Computed values

1. Os in No. 194, free-standing (0001) slab, 1.08 nm thick,, thickness: 5 atomic layers, top-side adsorbate: ordered F at 7.7 atoms/nm², temperature: 300 K, transport direction: [11-20], partitioning: atomic-sphere projection: r²SCAN share of the ballistic conductance (on the adsorbed F) 1.9 %, share of the ballistic conductance (layer 1 from the top) 23.7 %, share of the ballistic conductance (layer 2 from the top) 14.9 %, share of the ballistic conductance (layer 3 from the top) 17.1 %, share of the ballistic conductance (layer 4 from the top) 17.9 %, share of the ballistic conductance (layer 5 from the top) 24.5 %
2. HfO2 in Pca21, Al on Hf's site next to a vacancy of O, charge +2, spin 1/2, on the O site with 4 Hf at a mean 2.18 Å, about C1 symmetry, nucleus: Hf with 7 O at 2.01 to 2.32 Å, 2.32 Å from the atom with the most spin: r²SCAN on HSE06 geometries (remark: the electron may be partly the host's own) net spin on the atom (in its Voronoi cell) -0.006 electrons
3. bare Ge(100), with buckled dimers (p(2×2)), one impact of a neutral 50 eV Ar atom, incident along the normal, aimed at a point 0.1 Å from the middle of the widest gap between the top atoms, on a line that passes 1.88 Å from Ge 1.6 Å below the top and 0.26 Å from Ge 3.0 Å below the top, slab at 0 K: r²SCAN molecular dynamics (remark: one trajectory, not a mean) kinetic energy of the atoms that stay (at the run's end, after 657 fs) 4.39 eV, gain in potential energy (at the run's end, after 657 fs) 4.70 eV, energy carried off by the damping that stands for the surrounding solid (at the run's end, after 657 fs) 35.58 eV
4. bare Mo(110), band of the antisymmetric deformation of CH3 bonded to Mo and Si (mixed with the umbrella of CH3 bonded to Mo and Si; the lower in wavenumber of 2 such; 2 modes per cell) at the reacting site before the step F* + SiMe3* → SiMe3F (earlier: SiMe3F dissociates at its bond to F), 1.1 nm² cell: r²SCAN+rVV10 (remark: such values missed their lab check in r2SCAN+rVV10) harmonic wavenumber (intensity-weighted mean) 1308 cm-1, harmonic wavenumber with D in place of H 946 cm-1
5. non-crystalline AlF3, reaction Al(NH3)* + NH3(g) → Al(NH3)2* at a top Al atom (originally bonded to 5 F), 1.39 nm² supercell: HSE06-D3(BJ)//r²SCAN+rVV10 (remark: not checked against measurements; a state may be metastable; one site of one small amorphous model) reaction energy of the ligand's uptake -1.06 eV
6. dissociation of adsorbed Rh(CH2CHCH2)3 into adsorbed Rh(CH2CHCH2)2(CH2CHCH) and H on CH2CHCH2-precovered Rh(111) (1.9 CH2CHCH2 per nm²), supercell area of 1.57 nm²: optB88-vdW//rev-vdW-DF2 (remark: the same calculation in rev-vdW-DF2 missed its lab check on clean surfaces' barriers; the barrier may be far too high, as the path may not begin at the reactant's lowest pose; any barrier to entering the layer is left out) energy of the transition state relative to the gas-phase reactant -0.50 eV
7. a Si dangling bond (backed by two C and one N) with P in place of the Si near the interface of nitrided SiO2 on 4H-SiC(11-20), 0.7 Å into the 4H-SiC from interface 1: HSE06 (remark: one site in one model; this method missed its lab check) isotropic P-31 hyperfine coupling of the atom with the most spin (charge state +1) 1152.8 MHz
8. gaseous ReO2(OH), name: hydroxodioxorhenium: binary-encounter-Bethe (BEB) theory on G0W0 levels//ωB97X-D3(BJ) (remark: not checked against measurements) total electron-impact ionization cross section at 10 eV 0.0810 Å², total electron-impact ionization cross section at 12 eV 0.356 Å², total electron-impact ionization cross section at 15 eV 1.14 Å², total electron-impact ionization cross section at 20 eV 3.16 Å², total electron-impact ionization cross section at 30 eV 6.09 Å², total electron-impact ionization cross section at 50 eV 8.79 Å²
9. unsupported ML h-BN, recoil ejection of B from the surface, cell 4.06 nm², 0 K, highest B in the slab (3 B-N bonds to the surface) recoiling with 21.0 eV at 25° from the outward normal, azimuth random and open, single trajectory: r²SCAN molecular dynamics greatest force pulling the B back 10.38 eV/Å, rise of the B at the greatest force 0.98 Å, angle of its flight from the normal (as the B comes clear) 45 degrees, kinetic energy of its lateral motion (as the B comes clear) 0.76 eV, kinetic energy of the slab (as the B comes clear) 1.77 eV, largest displacement in the slab (as the B comes clear) 1.37 Å
10. 3C-GaP, Si-Cd pair (SiGa–CdGa), charge 0, atom: P with 1 Si at 2.24 Å, 2 Ga at 2.37 Å and 1 Cd at 2.53 Å, 2.2 Å from the defect: r²SCAN ΔSCF (remark: such values missed their lab check, which had only other elements; one k-point can split like atoms by about 0.3 eV) core-level P 2p binding-energy shift (relative to the perfect crystal) 0.03 eV, initial-state part of the P 2p shift (relative to the perfect crystal) -0.02 eV, final-state (screening) part of the P 2p shift (relative to the perfect crystal) 0.05 eV
11. non-crystalline TiSi2O6, one H2O molecule, most stable location in one simulation box, center-to-nearest-atom distance in undisturbed glass: 2.46 Å, shortest contact: H···O 2.10 Å: rev-vdW-DF2 on r²SCAN+rVV10 geometries (remark: not checked against measurements; a learned potential made the glass; bonds of the glass change) solution energy (from the free gas, negative if bound) -0.95 eV
12. Pd2Si in No. 189, Sc diffusion via vacancies, on the Pd sublattice, in a pair with one Pd vacancy: RPBE on r²SCAN geometries (remark: not checked against measurements) solute-vacancy binding energy (positive if they attract) 0.07 eV
13. beta-Ga2O3 in C2/m, Zn on Ga's site next to interstitial H, charge +1, spin 1/2, on the Ga site with 4 O at a mean 1.84 Å, about C1 symmetry: HSE06 net spin on all the Ga atoms -0.02 electrons, net spin on all the H atoms 0.00 electrons, net spin on all the O atoms 1.02 electrons, net spin on all the Zn atoms 0.00 electrons
14. fluorinated α-Al2O3(0001), with 10.2 F per nm², ligand transfer F* + B(CH3)3 → CH3* + BF(CH3)2, which hands CH3 to a top Al atom (originally bonded to 2 O and 2 F), 1.37 nm² cell: transition-state theory on HSE06-D3(BJ)//r²SCAN+rVV10 (remark: r2SCAN+rVV10 missed its lab check on barriers; the products lie above the transition state; the starting site has a lower form) log10 of the rate of crossing the barrier in s⁻¹ (from the gas at 1 Torr, per free site, 150 °C) -1.0, log10 of the rate of crossing the barrier in s⁻¹ (from the gas at 1 Torr, per free site, 250 °C) -0.8, log10 of the rate of crossing the barrier in s⁻¹ (from the gas at 1 Torr, per free site, 350 °C) -0.6, log10 of the rate constant of crossing the barrier in s⁻¹ (from the adsorbed state, 150 °C) 7.6, log10 of the rate constant of crossing the barrier in s⁻¹ (from the adsorbed state, 250 °C) 8.4, log10 of the rate constant of crossing the barrier in s⁻¹ (from the adsorbed state, 350 °C) 8.9
15. bare cubic TaN(100), distorted, surface Ta atom (bonded to 5 N, and to O of the adsorbate; 0.4 Å below the adsorbate-free surface's top heavy atom) beside reacted SiMe3(OMe) (split into C3H9Si (on N) and CH3O (on Ta)), coverage 0.65 per nm²: r²SCAN ΔSCF on r²SCAN+rVV10 geometries (remark: its lab check passed, but had no case like this; the thin slab distorts; the surface is metastable, as it has a lower form; the slab is probably too thin, so it may be 0.4 eV off; other products may be lower) core-level Ta 4f7/2 binding-energy shift (relative to the substrate's own line) 0.24 eV, initial-state part of the Ta 4f7/2 shift (relative to the substrate's own line) -0.05 eV, final-state (screening) part of the Ta 4f7/2 shift (relative to the substrate's own line) 0.29 eV
16. product complex of the gas-phase protolysis Ta((CH3)3CN)(N(CH3)2)3 + HCOOH → Ta((CH3)3CN)(N(CH3)2)2(HCOO) + HN(CH3)2, spin singlet: ωB97M-V//ωB97X-D3(BJ) (remark: not checked against measurements) enthalpy at 298 K relative to the separated reactants -164.2 kJ/mol
17. diamond cubic Si, Sb-C pair (SbSi–CSi), total magnetization (μB): 0 for q = +1, 1 for q = 0: r²SCAN + one-dimensional multiphonon theory with HSE06 coupling (remark: the pair isn't bound at some charges; from an extrapolated curve; near or past the s-wave limit, so it only shows fast capture; such values missed their lab check badly, and real capture can be far faster) direct multiphonon capture cross-section at 300 K (electron capture at charge +1) 5.2e-13 cm²
18. bare rutile GeO2(110), ordered monolayer of the phosphonic acid C12H27O3P (R-PO(OH)2 → RPO3H* + H*, R = dodecyl, H* on a surface anion): BEEF-vdW on rev-vdW-DF2 geometries (remark: this kind of calculation missed its lab check; sensitive to the slab's thickness; at one density or more, not every molecule is bonded to the surface; at one density or more, a proton has passed between the heads, so the equation gives their average form) packing density with the lowest energy per molecule (out of 2.8, 3.74 and 4.2) 2.80 molecules/nm²
19. aqueous cleavage of the Si-N bond of the silicon oxynitride cluster model Si(OSiH3)(NH2)2-NHSiH3 by two HF, 3 additional explicit water molecules, 1 M preassociated etchant, associative pathway: PBE0-D3(BJ)/SMD//B3LYP-D4 (remark: this method missed its lab check; probably overstates the barrier, as another protonated group would leave first; another path, with a much lower barrier, may be taken instead; ωB97M-V's Si-N barriers are far below those from measured etch rates) Gibbs energy barrier at 25 °C (largest rise from the reactants or any minimum reached first) 25.3 kJ/mol, log10 of the Eyring rate per bond in s⁻¹ (25 °C, 1 mol/L of preassociated etchant) 8.4
20. β-Si3N4(0001) with 6.0 NH2 and 6.0 NH per nm², band of the rock of CH3 bonded to C (mixed with the C-C stretch of CH3 bonded to C; 2 modes per cell) at the reacting site after the step N-H* + Ru(EtCp)(dmpd) → N-Ru(EtCp)* + Hdmpd (dmpd = 2,4-dimethylpentadienyl), 1.5 nm² cell: PBEsol (remark: such values missed their lab check in r2SCAN+rVV10; the product may have lower forms) harmonic wavenumber (intensity-weighted mean) 1045 cm-1
21. hexagonal La2O3, substitutional Ge impurity at the La site (GeLa), charge -2, spin 1/2, about C1 symmetry, nucleus: La with 7 O at 2.34 to 2.88 Å and 1 Ge at 3.25 Å, 3.25 Å from the atom with the most spin: PBEsol on HSE06 geometries (remark: this charge is never the stable one) net spin on the atom (in its Voronoi cell) 0.020 electrons
22. Ni(EtCp)2 adsorbed on Ni/Si-terminated NiSi(010) (axes b < a < c): r²SCAN+rVV10//rev-vdW-DF2 (remark: the same calculation in rev-vdW-DF2 missed its lab check on binding energies) harmonic free energy of adsorption at 10 Pa (200 °C) -0.73 eV, harmonic free energy of adsorption at 10 Pa (300 °C) -0.39 eV, harmonic free energy of adsorption at 10 Pa (400 °C) -0.05 eV
23. gas-phase dissociative electron attachment e⁻ + VO(OEt)3 → VO(OEt)2 + OEt⁻: r²SCAN-D4//ωB97X-D3(BJ) (remark: not checked against measurements) thermochemical threshold energy at 0 K 2.27 eV
24. GaN(10-10), with one F on each top Ga and one H on each top N, after adsorbing 4.1 HF per nm², reaction HF(g) → HF(surface, split or whole), 0.99 nm² cell: rev-vdW-DF2//r²SCAN+rVV10 (remark: not checked against measurements; a rebuilt layer, which a real surface needn't reach) mean reaction energy (from zero up to this coverage) -0.58 eV, mean reaction energy (from 2.0 per nm² up to this coverage) -0.66 eV
25. InAlP2 in P-4m2, Cu on Al's site: HSE06 (remark: this method missed its lab check on levels) zero phonon line (electron capture at charge -1) 1.22 eV, relaxation energy (electron capture at charge -1) 0.15 eV, mean phonon energy (electron capture at charge -1) 30 meV, lower bound on the Huang Rhys factor (electron capture at charge -1) 5.0, classical barrier to nonradiative capture (electron capture at charge -1) 1.88 eV, emission peak if radiative (electron capture at charge -1) 1.07 eV
26. amorphous mixed oxide of indium, gallium and zinc in the atomic proportions 2:1:1, In atom (neighbours O at 2.06, 2.11, 2.14 and 2.24 Å; H at 1.81 Å; nearest metal Ga at 3.05 Å; 1.81 Å from the defect) at an O vacancy holding one H (charge +1; as H on metal; the missing O was bonded to 3 In; nearest metals In at 1.9 Å, In at 2.1 Å, In at 2.3 Å, In at 3.1 Å and Ga at 3.3 Å): HSE06 on r²SCAN geometries (remark: such values missed their lab check, which had only other elements; a learned potential made the glass) quadrupole coupling C_Q of ¹¹⁵In 383 MHz, field-gradient asymmetry η 0.49
27. bare Ir(111) slab, C atom (in C2H5; bonded to 3 H and C; one of 2 alike) of reacted GaEt3 (split into C2H5Ga (on Ir) and 2 × C2H5 (on Ir)), at a coverage of 0.98/nm²: r²SCAN on r²SCAN+rVV10 geometries (remark: other products may be lower) Bader charge of C (ground state) -0.03 e, Bader charge of C (with the core hole, counting its charge) -1.13 e, adsorbate's gain of Bader electrons with the core hole (which overstates the charge transfer) 0.59
28. clean TiN(100), O atom (in C3H7O; bonded to C, and to Ti of the surface) of the adsorbed product of the step Ti(OiPr)4 → Ti(OiPr)3* + OiPr*, at a coverage of 0.86/nm²: PBEsol ΔSCF on r²SCAN+rVV10 geometries (remark: its lab check passed, but had no case like this; not fully relaxed in its magnetic state; the product may have lower forms; the hole is probably overscreened in this small cell) core-level O 1s binding energy (from the Fermi level, calibrated to one measured line) 531.33 eV
29. C2H4 adsorbed on the Al-terminated NiAl(100) surface: RPBE//rev-vdW-DF2 (remark: the same calculation in rev-vdW-DF2 missed its lab check) adsorption energy (negative if bound) -1.25 eV, formation energy (against CH4(g) and H2(g)) 1.18 eV
30. hydroxylated m-ZrO2(001) at a bridging OH coverage of 7.5 nm⁻², C atom (in C4H10AlO; bonded to 3 H and Al) of the adsorbed product of the step O-H* + AlMe2(OiPr) → O-AlMe(OiPr)* + CH4, at a coverage of 0.93/nm²: PBEsol ΔSCF on r²SCAN+rVV10 geometries (remark: its lab check passed, but had no case like this; the product may have lower forms) core-level C 1s binding energy (from the vacuum level of the adsorbate-free surface, calibrated to one measured line) 288.24 eV
31. antipolar Pbca phase of Hf0.5Zr0.5O2 with Sr substituted on 3.12% of the cation sites and 1.56% of the O sites vacant for charge compensation, in-plane lattice fixed to the polar phase's (001) plane at -2% biaxial strain, most stable orientation of this phase, one Zr16Hf15SrO63 special quasirandom structure: r²SCAN+rVV10 (remark: not checked against measurements) theoretical band gap (counting any defect levels) 4.5 eV
32. polar Pca2₁ ZrO2 with cation-site fractions of 6.25% Ba and 12.5% Ta, stress-free, one Zr26Ta4Ba2O64 SQS, homogeneous ferroelectric reversal along the tetragonal-mediated path: PBEsol (remark: the same calculation in r2SCAN+rVV10 missed its lab check; real films switch at far lower fields) intrinsic coercive field from the path's steepest slope (forward) 9.5 MV/cm, intrinsic coercive field from the path's steepest slope (backward) 10.3 MV/cm